First-principles data

Be2ZnCdS4 in No. 7 / HSE / mean S-site bond distance (CN = 4) 2.280 Å
Cu4SiGeS6 in No. 8 / r²SCAN / mean S-site bond distance (CN = 4) 2.267 Å